First-principles data

| formula | system | method | remark | ΔG$_{rxn}$ at 25 °C [kJ/mol] |
|---|---|---|---|---|
| the aqueous reaction HCl + Ti(OH)3(NHTiF3) → TiF3Cl + Ti(OH)3(NH2) | undissociated molecules at 1 mol/L in pure water, no explicit solvent | LC-ωPBE-D3(BJ)/SMD//B3LYP-D4 | checked against only a few measurements | -87.3 |